DFT results

ZrNb₃C₄ (R3̄m) | r²SCAN | density of states within about 0.4 eV of the Fermi energy 0.321 states/eV per atom
ZrSiC₂ (R3m), neutral C_{Zr} center, 28-atom supercell, +3.6% in-plane biaxial strain, (0001)-oriented in the ordered crystal's frame | GGA-PBEsol | average outward breathing displacement of the defect's nearest neighbours -0.283 angstrom | maximum host-atom displacement 0.480 angstrom
ReMoS₂Se₂ (C2/m), freestanding sheet, layer number N = 1 | WC | density of states within about 0.2 eV of the Fermi energy 0.473 states/eV per atom
InTaS₂Se₂ (Pm), freestanding sheet, 2L | LDA (remark: doubtful) | CBM depth below vacuum 5.84 eV
CrBr₃ (chromium tribromide), freestanding sheet | HSE06 | valence band maximum below the vacuum level 7.41 eV
HfSnS₂Se₂ (Pm), freestanding sheet, layer number N = 1 | LDA | energy of cleavage 0.19 J m-2
Ge₂TeSe (Pmc2₁), freestanding sheet, 4L | rev-vdW-DF2 (remark: doubtful: the gap is so narrow that the bands may be inverted) | electron effective mass m* 0.17 m0
ZrO₂ (zirconia) (Pnma), (001) surface plane, film 4.8 angstroms in thickness | SevenNet-l3i5 (machine-learned potential) | surface energy 0.71 J m-2; vs experiment: ZrO2 (monoclinic, P21/c): mean surface energy 1.9 J/m² (surface enthalpy, derived from calorimetric data)
C₂Si(112̄0) surface (P3m1), film 7.3 angstroms in thickness | HSE03 | calculated E_g 0.00 eV
NaNCO(112̄0) surface (R3m), film 6.9 angstroms in thickness | GGA-PBE | CBM depth below vacuum 1.50 eV
half-Heusler YAuSn (F-43m), (110) surface, 7.0 Å film | GGA-PBEsol | surface energy 1.39 J m-2
NbWS₃Se (Pmm2) | PBE+D3(BJ) | heat of formation -0.98 eV/atom
NaAgSc2TeSe3 (Pmmm) | PET-MAD-S 1.6 (machine-learned potential) | heat of formation -1.29 eV/atom
Si₃As₄ (P4̄3m) | r²SCAN | calculated E_g 0.69 eV
B1 cesium hydride | GGA-PBEsol | static k value 9.7
TiTaSi4 (Amm2), neutral Ta vacancy, 30-atom cell, from the pure elements | GGA-PBE (remark: doubtful: it includes the strain energy of another functional's geometry) | ΔE_f 0.97 eV
BiSbTe₃ (C2/m) | HSE06 | calculated E_g 0.35 eV
GaInS₃ (R3̄) | GGA-PBEsol | ρ 4.685 g/cm3 | mean distance to the closest neighbouring atom 2.438 angstrom | unit cell dimension a 6.335 angstrom | lattice parameter c 17.18 angstrom | average distance d_avg from In to the 6 nearest atoms 2.628 angstrom
NaLiH₄N₂(010) surface (Fdd2), film 10.5 angstroms in thickness | PBEsol+D3(BJ) | valence band maximum below the vacuum level 3.99 eV
Sc₂S₃ (scandium(III) sulfide) (C2/m), Se_{S} center (site 1 of 2), 1 in every 18 substituted | PBE0 | calculated largest spacing between adjacent energy levels near the Fermi level 2.429 eV | calculated occupied-unoccupied gap 2.429 eV; vs experiment: undoped Sc2S3 (Fddd): band gap 2.78 eV
Ge₃SiO₈ (Pmmm), Bi_{Ge} center (site 1 of 3), 1 in every 9 substituted | HSE06 (remark: doubtful) | net μ_spin per cell 0.000 μ_B | maximum atom-resolved spin moment 0.000 μ_B
LiTi₃S₆ (P3̄m1), neutral Li_{S} center (site 3 of 3), pure-element reservoirs, 40-atom supercell | PET-MAD-S 1.6 (machine-learned potential) (remark: doubtful: it includes the strain energy of another functional's geometry) | ΔE_f 3.93 eV
Ga₅P₃AsSb (Cm), neutral Va_{Ga} center (site 5 of 5), pure-element reservoirs, 30-atom supercell | GGA-PBEsol (remark: doubtful) | ΔE_f 1.56 eV
ScInO₃(100) surface (C2/m), film 5.8 angstroms in thickness | LDA (remark: doubtful: it includes the strain energy of another functional's geometry) | surface energy 1.11 J m-2